DFT results

- Ag₂Cl₉K₃Pb (P3̄m1, No. 164): r2SCAN+rVV10 real dielectric function ε1(633 nm) -0.37, dielectric loss factor ε″ at 633 nm wavelength 1.5
- Au₄CaPt₂ (I4/mmm, No. 139): r2SCAN number of electrons in occupied 5d states per Pt atom 9.2, mean energy of the filled platinum 5d states measured from the Fermi level -2.72 eV, number of electrons in occupied 5d states per Au atom 9.8, mean energy of the filled gold 5d states measured from the Fermi level -4.42 eV
- Y3InSe2 (Immm): r2SCAN+rVV10 shear modulus of elasticity 42.2 GPa, Young's modulus (Y) 106 GPa, Poisson's coefficient ν 0.25, mass density 5.82 g cm⁻³, bulk modulus −V(∂P/∂V) 70.8 GPa, universal elastic anisotropy index 1.5
- Bi₃Te (Pmmn, No. 59): r2SCAN+rVV10 dNN(Bi–Bi) 3.21 angstrom, distance between the nearest bismuth and tellurium atoms 3.22 angstrom
- Ga₆MnTb₂ (Fm3̄m, No. 225): r2SCAN (remark: 4f moments left out) d ln μ/d ln V of the magnetic moment μ 1.13, bulk modulus −V(∂P/∂V) 83.7 GPa
- Na2CdSi2S6 (Cc): HSE06 theoretical energy gap 4.10 eV
- Ti6CoTe2 (P-62m): r2SCAN (remark: metallic, and in good metals electrons carry most of the heat) B/G 1.87, longitudinal speed of sound 5.88 km/s, shear wave velocity 3.28 km/s, vm 3.66 km/s, Debye characteristic temperature 421 K, minimum lattice thermal conductivity 1.0 W m-1 K-1
- Al₁₆Hf₆Pd₇ (Fm3̄m, No. 225): r2SCAN bare Drude plasma energy 2.90 eV, solar absorptance at zero transmittance 46 %, T_vis of a 10 nm film 18 %, interband ε2 averaged over 800–2500 nm 26
- LiLaGe2 (Pnma): r2SCAN absorptive part of the interband relative permittivity at 3 eV 19, absorptive part of the interband relative permittivity at 5 eV 7.9
- Ge₃Pd₂Sc₂ (Cmcm, No. 63): r2SCAN real dielectric function ε1(633 nm) 4.7, dielectric loss factor ε″ at 633 nm wavelength 21
- FrLiBeF4 (P21/c): r2SCAN average Bader charge of Fr 0.95 e, average Bader charge of Li 0.91 e, average Bader charge of Be 1.78 e, average Bader charge of F -0.91 e
- Ag₃Ca₂Ge₂ (C2/m, No. 12): r2SCAN volume-specific absorption cross-section σ_abs/V of a small sphere in H₂O (400–700 nm) 18 μm²/μm³, volume-specific absorption cross-section σ_abs/V of a small sphere in H₂O (700–1350 nm) 5.0 μm²/μm³
- In₅Sc₄Ti (P4/mmm, No. 123): r2SCAN bulk modulus 76 GPa
- Ir₂Rh₅Zn (I4/mmm, No. 139): r2SCAN number of electrons in occupied 4d states per Rh atom 8.2, mean energy of the filled rhodium 4d states measured from the Fermi level -2.91 eV, number of electrons in occupied 5d states per Ir atom 7.8, mean energy of the filled iridium 5d states measured from the Fermi level -3.86 eV, number of electrons in occupied 3d states per Zn atom 10, mean energy of the filled zinc 3d states measured from the Fermi level -7.02 eV
- AgMgF6 (P-1): r2SCAN site-averaged Ag spin moment (incl. induced contributions) 1 μB
- Ta6Fe5Ru (Cmmm): r2SCAN saturation magnetisation μ_0M_s 0.38 T, degree of spin polarisation at the Fermi energy 62 %
- Be₂CeCl₈Rb (R3̄, No. 148): r2SCAN+U average volume per atom 26.3 Å3/atom
- Ca3Rh4Sn4 (I-43m): r2SCAN plasma frequency ωp 2.59 eV, RMS Fermi velocity 3.89 ×10⁵ m/s, ρ0 × λ 29.8 ×10⁻¹⁶ Ω m²
- CsNa2Tl3Cl6 (C2/m): r2SCAN+rVV10 shifted to the HSE06 gap E_onset (direct absorption, α = 1/μm) 4.31 eV, theoretical absorption onset relative to the band gap 0.16 eV, E_onset (direct absorption, α = 10/μm) 5.06 eV, absorption coefficient at 589 nm from direct transitions 0.00 per μm, ideal solar conversion efficiency of a 0.5 micron thick PV cell without phonon-assisted absorption 0.0 %
- Pt5GaSi (P4/mmm): r2SCAN number of electrons in occupied 5d states per Pt atom 9.0, mean energy of the filled platinum 5d states measured from the Fermi level -3.33 eV, number of electrons in occupied 4s states per Ga atom 1.2, mean energy of the filled gallium 4s states measured from the Fermi level -7.06 eV, number of electrons in occupied 4p states per Ga atom 2.1, mean energy of the filled gallium 4p states measured from the Fermi level -4.64 eV
- Li2CoSnS4 (Pc): r2SCAN C46 0.8 GPa
- BaCuO₅Pr₂ (P4/mbm, No. 127): HSE06 (remark: 4f levels left out) theoretical energy gap 3.60 eV
- BaCoSi₂ (R3̄m, No. 166): r2SCAN partial DOS of Ba 5d states at EF per eV and Ba atom 0.59, partial DOS of Co 3d states at EF per eV and Co atom 0.40, partial DOS of Si 3p states at EF per eV and Si atom 0.23
- lithium hexahydridoplatinate(IV) (Fm3̄m, No. 225): r2SCAN + SOC VB spin splitting 0.00 meV, valence-band spin-splitting strength αv 0.00 eV Å, conduction-band spin splitting 0.00 meV, spin-splitting parameter α of the conduction band 0.00 eV Å